Calculated properties

formula & system & functional & remark & result \\
\hline
gas-phase reaction Ti(MeCp)F3 → Ti(MeCp)F2 + F & - & a collision-limit estimate on CCSD(T)//PBE0-D3(BJ) & not checked against measurements & log10(k∞,max/s⁻¹) at 200 °C -39.8; log10(k∞,max/s⁻¹) at 300 °C -29.8; log10(k∞,max/s⁻¹) at 400 °C -22.8 \\
gas-phase reaction NiCl2(PH3) → NiCl2 + PH3 & - & a collision-limit estimate on r²SCAN-D4//PBE0-D3(BJ) & not checked against measurements; a ground state's spin is unsure & log10(k∞,max/s⁻¹) at 200 °C 6.1; log10(k∞,max/s⁻¹) at 300 °C 7.8; log10(k∞,max/s⁻¹) at 400 °C 8.9 \\
gas-phase reaction HfCl3(NMe2) → HfCl2(NMe2) + Cl & - & a collision-limit estimate on ωB97M-V//PBE0-D3(BJ) & not checked against measurements & log10(k∞,max/s⁻¹) at 200 °C -40.0; log10(k∞,max/s⁻¹) at 300 °C -30.1; log10(k∞,max/s⁻¹) at 400 °C -23.1 \\
gas-phase reaction Sr(EtCp)2 → Sr(EtCp) + EtCp & - & a collision-limit estimate on ωB97M(2)//PBE0-D3(BJ) & not checked against measurements & log10(k∞,max/s⁻¹) at 200 °C -20.7; log10(k∞,max/s⁻¹) at 300 °C -13.6; log10(k∞,max/s⁻¹) at 400 °C -8.5 \\
gas-phase reaction Mg(NCO)2 → Mg(NCO) + NCO & - & a collision-limit estimate on r²SCAN-D4//PBE0-D3(BJ) & not checked against measurements & log10(k∞,max/s⁻¹) at 200 °C -30.2; log10(k∞,max/s⁻¹) at 300 °C -21.7; log10(k∞,max/s⁻¹) at 400 °C -15.7 \\
gas-phase reaction Ti(NMe2)3(StBu) → Ti(NMe2)3 + StBu & - & a collision-limit estimate on ωB97M-V//PBE0-D3(BJ) & not checked against measurements; unsure, as CCSD(T) disagrees & log10(k∞,max/s⁻¹) at 200 °C -15.4; log10(k∞,max/s⁻¹) at 300 °C -9.2; log10(k∞,max/s⁻¹) at 400 °C -4.9 \\
the gas-phase reaction [Zr(OMe)4]2 → 2 Zr(OMe)4 & - & a collision-limit estimate on PBE0-D3(BJ) & not checked against measurements & log10(k∞,max/s⁻¹) at 200 °C 4.2; log10(k∞,max/s⁻¹) at 300 °C 6.5; log10(k∞,max/s⁻¹) at 400 °C 8.1 \\
the gas-phase reaction [InCl2(OAc)]2 → 2 InCl2(OAc) & - & a collision-limit estimate on ωB97M(2)//PBE0-D3(BJ) & not checked against measurements & log10(k∞,max/s⁻¹) at 200 °C 7.9; log10(k∞,max/s⁻¹) at 300 °C 9.9; log10(k∞,max/s⁻¹) at 400 °C 11.3 \\
the gas-phase reaction InH2(OMe) → InH2 + OMe & - & a collision-limit estimate on PBE0-D3(BJ) & not checked against measurements & log10(k∞,max/s⁻¹) at 200 °C -16.0; log10(k∞,max/s⁻¹) at 300 °C -10.1; log10(k∞,max/s⁻¹) at 400 °C -6.0 \\
gas-phase reaction [In(NH2)]2 → 2 In(NH2) & - & a collision-limit estimate on ωB97M(2)//PBE0-D3(BJ) & not checked against measurements & log10(k∞,max/s⁻¹) at 200 °C 5.0; log10(k∞,max/s⁻¹) at 300 °C 7.2; log10(k∞,max/s⁻¹) at 400 °C 8.8 \\
gas-phase reaction SnCl2(NCMe) → SnCl2 + MeCN & NCMe: acetonitrile & a collision-limit estimate on ωB97M-V//PBE0-D3(BJ) & not checked against measurements & log10(k∞,max/s⁻¹) at 200 °C 10.2; log10(k∞,max/s⁻¹) at 300 °C 11.4; log10(k∞,max/s⁻¹) at 400 °C 12.2 \\
gas-phase reaction Cu(dmp)2 → Cu(dmp) + dmp & dmp: 3-dimethylaminopropyl & a collision-limit estimate on ωB97M-V//PBE0-D3(BJ) & not checked against measurements & log10(k∞,max/s⁻¹) at 200 °C -0.7; log10(k∞,max/s⁻¹) at 300 °C 3.2; log10(k∞,max/s⁻¹) at 400 °C 6.0 \\
gas-phase reaction SrEt2 → SrEt + Et & - & a collision-limit estimate on ωB97M(2)//PBE0-D3(BJ) & not checked against measurements & log10(k∞,max/s⁻¹) at 200 °C 0.4; log10(k∞,max/s⁻¹) at 300 °C 3.7; log10(k∞,max/s⁻¹) at 400 °C 5.9 \\
gas-phase reaction GaMe2(NiPr2) → GaMe2 + NiPr2 & - & a collision-limit estimate on PBE0-D3(BJ) & not checked against measurements & log10(k∞,max/s⁻¹) at 200 °C -14.3; log10(k∞,max/s⁻¹) at 300 °C -8.3; log10(k∞,max/s⁻¹) at 400 °C -4.2 \\
gas-phase reaction VMeCl3 → VCl3 + Me & - & a collision-limit estimate on r²SCAN-D4//PBE0-D3(BJ) & not checked against measurements & log10(k∞,max/s⁻¹) at 200 °C -2.7; log10(k∞,max/s⁻¹) at 300 °C 0.8; log10(k∞,max/s⁻¹) at 400 °C 3.3 \\
the gas-phase reaction Cu(hfac)2(OH2) → Cu(hfac)2 + H2O & hfac: hexafluoroacetylacetonato & a collision-limit estimate on PBE0-D3(BJ) & not checked against measurements & log10(k∞,max/s⁻¹) at 200 °C 12.3; log10(k∞,max/s⁻¹) at 300 °C 12.9 \\